First-principles data

| formula | symmetry | system | method | remark | result |
|---|---|---|---|---|---|
| amorphous gallium-zinc oxide (5:1 Ga:Zn) | - | O atom (neighbours Ga at 1.83 Å (which has 4 O), Ga at 1.90 Å (4 O), Zn at 1.95 Å (4 O)), pristine structure from quench run 7, 1 eV line broadening, absolute energy scale set by the measured peak of ZnO | LAK with a full core hole on r2SCAN geometries | not checked against measurements; a learned potential made the glass | O K-edge XAS cross section at the maximum of the sole peak 1.12 Mb |
| reaction Rh(hfac)(CO)2* + O* → Rh(hfac)(CO)* + CO2* on Rh(111) precovered with 7.6 O per nm² | - | 1.57 nm² cell, hfac: hexafluoroacetylacetonate | r2SCAN+rVV10//rev-vdW-DF2 | the same calculation in rev-vdW-DF2 missed its lab check on clean surfaces' barriers; the layer rearranges into a higher form than its reference, and a lower one may exist; the layer has a lower arrangement that the search missed; the search may have missed a lower arrangement of the layer; the barrier may be too low, as DFT didn't follow the whole path; DFT didn't follow the whole path; the slab's lower magnetic state isn't used | energy barrier measured from the isolated adsorbed reactants 1.46 eV |
| clean (110) surface of GaP | - | etch step *GaF + HF(g) → *GaF-F + H (on 1 P) (HF splitting its H-F bond; once the site has reacted with 1 HF), A = 1.25 nm² per surface cell | HSE06-D3(BJ)//r2SCAN+rVV10 | not checked against measurements; other bonds change too; the product isn't quite the equation's | reaction energy with the separated reactants as the zero of energy -0.84 eV |
| monoclinic P21/c Hf0.25Zr0.75O2 with 6.25% cation-site Sr doping and 3.12% of O sites vacant for charge compensation | - | 0 GPa, Zr23Hf7Sr2O62 quasirandom supercell, single configuration | DFT (PBEsol) | not checked against measurements | total energy relative to the ferroelectric orthorhombic phase (Pca21) -30.8 meV per formula unit |
| am-Ga2O3 | - | 11 O atoms (those within 4 Å of the defect) at an O vacancy (charge +2; the missing O was bonded to 3 Ga; nearest metals Ga at 2.4 Å, Ga at 2.7 Å, Ga at 2.8 Å, Ga at 3.0 Å and Ga at 3.0 Å) | DFT (r2SCAN) | not checked against measurements; a learned potential made the glass; without the cell's charged background, about 0.2 eV higher per unit of positive charge | mean O 1s ΔBE (initial state, same atoms, defective minus defect-free) 0.04 eV |
| the reaction CH3CH2I* → CH2CH2I* + H* on Mo(110) precovered with 1.7 PhEt per nm² | - | 1.75 nm² cell, PhEt: ethylbenzene | harmonic transition-state theory on optB88-vdW//rev-vdW-DF2 | the same calculation in rev-vdW-DF2 missed its lab check on clean surfaces' barriers; the layer rearranges into a higher form than its reference, and a lower one may exist; the search may have missed a lower arrangement of the layer; any barrier to entering the layer is left out; the saddle is mainly another motion than the bond's breaking; may be too fast, as any rise to the separated fragments isn't counted; a reactant or product has no intact minimum; further bonds break past the saddle | base-10 logarithm of the reaction probability per incident gas molecule at 300 °C, if not blocked by the layer 0.0 |
| (2×1)-reconstructed Si(100) carrying one Cl on every dimer atom | - | etch step (*Si)2(*SiCl)SiCl + Cl(g) → (*Si)(*SiCl)SiCl2 + *Si• (Cl• breaking the Si-Si back bond; biaxially strained by +2%), A = 1.23 nm² per surface cell | r2SCAN+rVV10 | the saddle may be that of another motion | ΔE_ZPE for the barrier measured from the adsorbed state 0.00 eV |
| HI adsorbed on the (0001) surface of Ru precovered with 3.1 Me-amd per nm² | - | 1.59 nm² cell, Me-amd: N,N'-dimethylacetamidinate | RPBE//rev-vdW-DF2 | the same calculation in rev-vdW-DF2 missed its lab check on clean surfaces; an adsorbed state may be short-lived; the clean surface's cell may differ in width; it binds differently on the clean surface | ΔE_ads relative to the clean surface (positive = weaker adsorption) 0.35 eV |
| neutral aqueous hydrolysis of Si(OSiH3)(OH)2–OSiH3 (a cluster mimicking SiO2) at the Si–O bond | - | model with 4 extra explicit waters, reacting associatively in pure water | ωB97M-V/C-PCM//B3LYP-D4 | this method missed its lab check | G(TS4) − G(separated reactants) for Si-O cleavage at 25 °C 72.2 kJ mol⁻¹; relative Gibbs energy of the post-reaction complex (25 °C, separated reactants as zero) 36.5 kJ mol⁻¹ |
| 3R-molybdenum disulfide | R3m, rhombohedral | Al replacing Mo (Al_Mo) | hybrid DFT (HSE06) | a charge may not be stable; not checked against measurements | (-3/-2) level's depth below the conduction band minimum 0.13 eV |
| polar orthorhombic ZrO2 (space group Pca2_1) with 3.12% of the cations replaced by Sr and 3.12% by W | - | zero stress, single Zr30SrWO64 SQS cell, homogeneous polarization switching with polar and spacer layers interchanged | r2SCAN+rVV10 | - | VTS per cation 34.37 Å³; computed band gap (at the transition state) 3.2 eV |
| amorphous multicomponent oxide with In, Ga and Zn cations in a mole ratio of 10:1:1 | - | O atom (bonded to 3 In; 3.44 Å from the defect) at an O vacancy (charge 0; the missing O was bonded to 4 In; nearest metals In at 1.8 Å, In at 2.0 Å, In at 2.4 Å, In at 2.7 Å and In at 3.9 Å) | DFT (r2SCAN) | such values missed their lab check; a learned potential made the glass | ¹⁷O C_Q 3.84 MHz; asymmetry parameter η of the electric field gradient tensor 0.37 |
| Ru(acac)(CO) adsorbed on Al/Ru-terminated RuAl(110) | - | acac: acetylacetonate | optB88-vdW//rev-vdW-DF2 | the same calculation in rev-vdW-DF2 missed its lab check | reaction energy to form it from solid ruthenium and gaseous CH4, H2O and H2 5.27 eV |
| amorphous indium gallium oxide (1:5 In:Ga) with one O replaced by Cl | - | mean over sites, Fermi level at the conduction band minimum, against ½Cl2 and ½O2 | HSE06 (relaxed in HSE06) | a learned potential made the glass; not checked against measurements; some of its traps are shallow in r2SCAN, and may ionise in a larger cell | formation energy at charge -1 3.48 eV |
| Ge(100)-(2×1), with one H on each dimer atom | - | band of the bend of GeH bonded to three Ge (6 modes per cell) at the reacting site before the step Ge-H* + MoO2Cl2 → Ge-MoO2Cl* + HCl, 1.3 nm² cell | DFT (PBEsol) | not checked against measurements | out-of-plane IR intensity per cell 0.7 km/mol |
| amorphous InGaZnO4 with 6.9 OH per nm² | - | band of the umbrella of CH3 bonded to Al (2 modes per cell) at the reacting site after the step O-H* + AlMe3 → O-AlMe2* + CH4, 1.2 nm² cell | rev-vdW-DF2 | such values missed their lab check in r2SCAN+rVV10; one small patch, and a learned potential made the glass; the product may have lower forms | intensity-weighted mean harmonic frequency 1164 1/cm |
| wurtzite zinc oxide | P63mc, hexagonal | pair made of N replacing O and S replacing O (N_O–S_O), charge +2, spin 1/2, about C1 symmetry, nucleus: O with 4 Zn at 1.95 to 2.00 Å, 3.85 Å from the atom with the most spin | hybrid DFT (HSE06) | - | site-projected net spin of p character (PAW sphere) 0.033 electrons |
| bare Pt(111) | - | band of the Mo-O stretch of O bonded to Mo and Pt (one mode per cell) at the reacting site after the step MoO2Cl2 → MoO2Cl* + Cl*, 1.1 nm² cell | r2SCAN+rVV10 | not checked against measurements; the product may have lower forms | out-of-plane IR intensity per cell 0.6 km/mol |
| rutile germanium dioxide | P42/mnm, tetragonal | Ga replacing Ge (Ga_Ge), charge 0, spin 1/2, about Cs symmetry, nucleus: O with 2 Ge at 1.97 to 2.00 Å and 1 Ga at 2.06 Å, with the most spin | hybrid DFT (HSE06) | - | ¹⁷O Fermi contact term -54.9 MHz; anisotropic ¹⁷O hyperfine coupling constant b (A∥ = a + 2b) -123 MHz; ¹⁷O CQ -11.2 MHz; ηQ 0.40; Voronoi spin population of the atom 0.805 electrons; s-orbital spin population in the atom's PAW sphere 0.013 electrons |
| amorphous multicomponent oxide with In, Ga and Zn cations in a mole ratio of 1:3:6 | - | In atom (bonded to 5 O; 3.40 Å from the defect) at interstitial H (charge +1; as a hydroxyl; nearest metals Zn at 2.3 Å, Ga at 2.5 Å, Ga at 2.6 Å, Zn at 2.7 Å and Ga at 3.1 Å) | DFT (r2SCAN) | not checked against measurements; a learned potential made the glass; without the cell's charged background, about 0.2 eV higher per unit of positive charge; with the core hole its sign may differ | initial-state In 1s core-level shift (CLS) from the mean In binding energy in the defect-free film 0.00 eV; In 1s binding energy shift in the initial-state approximation, relative to the same atom without the defect 0.07 eV |
| SiH2F2 surface species on a Mo5Si3(110) slab with silicon termination | - | - | detailed balance with unit sticking on RPBE//rev-vdW-DF2 | the same calculation in rev-vdW-DF2 missed its lab check on binding energies | log₁₀ of the desorption rate coefficient in s⁻¹ at 200 °C 11.1; log₁₀ of the desorption rate coefficient in s⁻¹ at 300 °C 12.1; log₁₀ of the desorption rate coefficient in s⁻¹ at 400 °C 12.7 |
| product complex in the Ta(CH3O)4(HCHO) + H2O abstraction channel of the gas-phase Ta(CH3O)5 + OH reaction | - | S = 1/2 | PBE0-D3(BJ)//ωB97X-D3(BJ) | not checked against measurements | 298 K enthalpy referenced to the isolated reactants -150.8 kJ mol⁻¹ |
| HfSiO4 in non-crystalline form | - | reaction Hf-O + HBr → Hf-Br + H-O of one molecule with one Hf-O bond, attack at the Hf of one HfO6 unit, 1.95 Å bond picked for low final-state energy, leaving O shared by 2 Hf with a bridging angle of 107° | r2SCAN+rVV10 | this method missed its lab check on reaction energies; a learned potential made the glass; other bonds change too; the search is unsure in glasses with a metal; the molecule splits at another bond first; the attacked bond doesn't fully break | Gibbs free energy of reaction at 25 °C with each gas at 1 bar -0.80 eV; Gibbs free energy of reaction at 400 °C with each gas at 1 bar -0.25 eV; Gibbs free energy of reaction at 900 °C with each gas at 1 bar 0.46 eV |
| gas-phase formation of Ge(OH)4 and H2 from GeH(OH)3 and H2O by protonolysis | - | - | transition-state theory with Eckart tunneling on PBE0-D3(BJ)//ωB97X-D3(BJ) | the same calculation in ωB97M-V missed its lab check on rates | log₁₀[k∞(100 °C)/(cm³ molec⁻¹ s⁻¹)] -34.1; log₁₀[k∞(200 °C)/(cm³ molec⁻¹ s⁻¹)] -30.0; log₁₀[k∞(300 °C)/(cm³ molec⁻¹ s⁻¹)] -27.3; log₁₀[k∞(400 °C)/(cm³ molec⁻¹ s⁻¹)] -25.3 |
| Si monovacancy near the interface between Si3N4 and Si(111) | - | depth 0.7 Å in Si (interface 1), 1 N + 3 Si coordination | hybrid DFT (HSE06) | one site in one model | total spin magnetic moment (q = -1) 1 μ_B; shortest distance between neighbouring atoms across the vacancy, N-Si, charge state -1 1.80 angstrom; Hirshfeld spin population of the most spin-polarized atom, Si, charge state -1 0.41 μ_B |
| H3PO4-mediated Hf–O bond scission in the HfO2 model cluster Hf(OH)3-OHf(OH)3 in water | - | no extra explicit H2O, [etchant] = 1 M, pathway where the new group coordinates to the metal first | ωB97M-V/SMD//B3LYP-D4 | this method missed its lab check; includes the metal's uptake of water; the metal may hold too few waters; forms with a further bridge, which can be much lower, were left out | G_rel of the 5th TS (Hf-O bond scission, T = 25 °C, referenced to separated reactants) -38.6 kJ mol⁻¹; relative Gibbs energy of the post-reaction complex (25 °C, separated reactants as zero) -43.1 kJ mol⁻¹ |
| near-interfacial V_O defect with one S atom added, a-HfO2 on a-InGaZnO4 | - | 5.7 Å from interface 1 on the amorphous HfO2 side | TASK | one site in one model; one charge is only metastable; the passivant doesn't stay bonded at the defect; includes a wider rearrangement of the stack; its depth differs with its charge; the same calculation in HSE06 missed its lab check | (+4/+3) charge transition level above the a-InGaZnO4 VBM 3.36 eV |
| one Li adatom on free-standing monolayer 1H-MoS2 with two S vacancies, one per face at the closest possible separation, under 6% biaxial tensile strain | - | - | RPBE on r2SCAN+rVV10 geometries | the same calculation in r2SCAN+rVV10 missed its lab check | Eb at the lowest-energy site, relative to the free atom (positive = bound) 2.53 eV; penetration transition-state energy vs. free atom -0.70 eV; relative energy of the deepest site (zero: adatom on pristine sheet) -0.29 eV; energy at the top of the pass-through path measured from the adatom state on the pristine monolayer 1.54 eV |
| the reaction acac* → CH3CCHC(CH3)O* + O* on Al/Cu-terminated θ-CuAl2(101) | - | acac: acetylacetonate | harmonic transition-state theory on rev-vdW-DF2 | this method missed its lab check on barriers; the surface itself rearranges | log10 of the reverse rate constant in s⁻¹ at 300 °C, per site at unit coverages 2.7 |
| reaction Ni(CH2CHCH2)(Cp)* → Ni(CH2CHCH)(Cp)* + H* on Si-terminated NiSi2(111) precovered with 5.2 H per nm² | - | lateral cell area: 1.15 nm² | RPBE//rev-vdW-DF2 | - | energy barrier for the surface reaction from the adsorbed initial state 1.21 eV; ETS − E(gas-phase reactant) 1.04 eV |
| hexagonal La2O3 | P-3m1 | C on La's site, net spin 1 μB at charge -2 and 2 μB at charge -3, in a metastable form at charge -2 | HISS | one charge is never the lowest (negative U); the same atoms are lower as another defect; other motions may carry the capture; the carrier changes its orbital on the way; one vibration describes it poorly; such barriers missed their lab check, and real ones can be far lower | Marcus barrier height for electron trapping at the defect with charge -2 0.04 eV |
| bare TiN(111), ending in Ti | - | Ru atom (bonded to 3 Ti of the surface) of reacted RuO4 (split into Ru (on Ti) and 4 × O (on Ti)), coverage 1.08 per nm² | r2SCAN ΔSCF on r2SCAN+rVV10 geometries | its lab check passed, but had no case like this; its calibration, in a metal, may not carry over; other products may be lower; less sure for a transition metal in a compound | Ru 3d5/2 core-level binding energy relative to EF (calibrated against one experimental peak) 278.83 eV |